Computed values

VMoTaO₆(101) [P4̄2₁m], 8.3 Å film | WC (remark: doubtful: it includes the strain energy of another functional's geometry) | surface energy: 1.8 J/m^2
Hf2MoPtSi2 [Pmc21], (110) surface, 10.1 Å film | rev-vdW-DF2 (remark: doubtful: it includes the strain energy of another functional's geometry) | surface energy: 2.6 J/m^2
LaRh2Si2 [I4/mmm], (100) surface, 6.1 Å film | WC (remark: doubtful: it includes the strain energy of another functional's geometry) | surface energy: 1.9 J/m^2
cesium silver bismuth chloride (Cs₂AgBiCl₆) [I4/m], (100) surface plane, 11.3 Å film | hybrid DFT (HSE06) (remark: doubtful: it includes the strain energy of another functional's geometry) | surface energy: 0.2 J/m^2
MnFe₂CoPt₂(110) [P4mm], 3.7 Å film | DFT (LDA) (remark: doubtful: it includes the strain energy of another functional's geometry) | surface energy: 3.1 J/m^2
Au5Zn2Al2 [C2/m], (001) surface, 10.4 Å film | TM (remark: doubtful: it includes the strain energy of another functional's geometry) | surface energy: 1.0 J/m^2
V₁₁Ru(001) [Immm], 6.2 Å film | DFT (r2SCAN) | surface energy: 2.9 J/m^2
MnCu₄In(101̄0) [P6₃mc], 4.2 Å film | DFT (PBEsol) | surface energy: 1.5 J/m^2
Ir₃Se₂Te₄(110) [C2/m], 3.9 Å film | DFT (r2SCAN) | surface energy: 0.9 J/m^2
Mg₄IrPtSi₂(112̄0) [P6̄m2], 6.3 Å film | DFT (r2SCAN) | surface energy: 1.3 J/m^2
W₆Mo(100) [I4/mmm], 4.7 Å film | DFT (PBEsol) | surface energy: 4.3 J/m^2
SrMgAg₂Zn₂(112̄0) [P3̄m1], 9.0 Å film | hybrid DFT (HSE06) (remark: doubtful: it includes the strain energy of another functional's geometry) | surface energy: 0.8 J/m^2
TiNbMo(112̄0) [P3m1], 8.9 Å film | DFT (r2SCAN) | surface energy: 2.3 J/m^2
Ag₃BrI₂(010) [Imm2], 13.5 Å film | DFT (r2SCAN) | surface energy: 0.1 J/m^2
RhCoP(100) [P4/nmm], 14.0 Å film | SevenNet-l3i5 (machine-learned potential) | surface energy: 1.8 J/m^2
Rh8Ni [I4/mmm], (001) surface, 7.5 Å film | r2SCAN+SOC (remark: doubtful: it includes the strain energy of another functional's geometry) | surface energy: 2.6 J/m^2
CaSn4Se6 [Cmm2], (100) surface, 8.7 Å film | PET-OMat-S (machine-learned potential) | surface energy: 0.2 J/m^2
CoPt4Ni [P4/mmm], (110) surface, 5.7 Å film | DFT (r2SCAN) (remark: doubtful) | surface energy: 2.3 J/m^2
L21 HfNi₂Sn(110), 8.8 Å film | hybrid DFT (HSE06) (remark: doubtful: it includes the strain energy of another functional's geometry) | surface energy: 1.7 J/m^2
Hg2InSe [C2/m], (110) surface, 3.9 Å film | DFT (r2SCAN) (remark: doubtful: it includes the strain energy of another functional's geometry) | surface energy: 0.2 J/m^2
MgLaCu₂Al(100) [I4̄m2], 8.3 Å film | TM (remark: doubtful: it includes the strain energy of another functional's geometry) | surface energy: 1.3 J/m^2
ZrAgAl(001) [Cmcm], 10.8 Å film | DFT (r2SCAN) | surface energy: 1.5 J/m^2
ordered Ga₀.₈Al₀.₂As(100) [Imm2], 4.0 Å film | optB88-vdW (remark: doubtful: it includes the strain energy of another functional's geometry) | surface energy: 0.7 J/m^2
TiNi2Cu [Pmmn], (100) surface, 6.3 Å film | DFT (r2SCAN) | surface energy: 2.1 J/m^2